Within DFT-HSE06, LaBiFe2O6 (space group R32) (remark: doubtful: it includes the strain energy of another functional's geometry) is found to have an E_mix (ref. LaFeO3 and BiFeO3, both R-3c) of -2.041 meV atom⁻¹.